{"compound": "Na4BaTi2Si10B2O30", "space_group": "P-1", "method": "r2SCAN+rVV10", "mass density [g/cm3]": 3.15, "signed distance to the hull of all other phases (positive above) [meV atom⁻¹]": -6, "cohesive energy E_c [eV atom⁻¹]": 6.33, "experiment": "Na4BaTi2Si10B2O30 (leucosphenite, C2/m): density 3.103 g/cm³ (calculated from unit cell, X-ray density)"}
{"compound": "BiNb3O9", "space_group": "P21", "system": "no spin", "method": "r2SCAN", "mass density [g/cm3]": 6.16}
{"compound": "Mg2FeMoN4", "space_group": "Pc", "method": "r2SCAN", "mass density [g/cm3]": 4.26, "signed distance to the hull of all other phases (positive above) [meV atom⁻¹]": 120, "cohesive energy E_c [eV atom⁻¹]": 4.80}
{"compound": "CuAuBe4", "space_group": "F-43m", "method": "r2SCAN", "mass density [g/cm3]": 8.38, "cohesive energy E_c [eV atom⁻¹]": 3.92, "N(E_F) [per eV per atom]": 0.127}
{"compound": "Hf5H4S2", "space_group": "I4/mmm", "method": "r2SCAN", "mass density [g/cm3]": 10.86, "signed distance to the hull of all other phases (positive above) [meV atom⁻¹]": 68, "cohesive energy E_c [eV atom⁻¹]": 5.14, "N(E_F) [per eV per atom]": 0.24}
{"compound": "Ni3Pt13Cu2", "space_group": "P-31m", "method": "r2SCAN", "mass density [g/cm3]": 18.26, "signed distance to the hull of all other phases (positive above) [meV atom⁻¹]": 4, "cohesive energy E_c [eV atom⁻¹]": 5.43, "N(E_F) [per eV per atom]": 0.66}
{"compound": "La2Mo3O12", "space_group": "C2/c", "method": "r2SCAN+U", "mass density [g/cm3]": 4.87, "signed distance to the hull of all other phases (positive above) [meV atom⁻¹]": -6, "experiment": "density 4.77 g/cm³ (given as specific gravity)"}
{"compound": "CdBeS2", "space_group": "Pna21", "method": "r2SCAN+rVV10", "mass density [g/cm3]": 4.08, "signed distance to the hull of all other phases (positive above) [meV atom⁻¹]": 25, "cohesive energy E_c [eV atom⁻¹]": 3.83}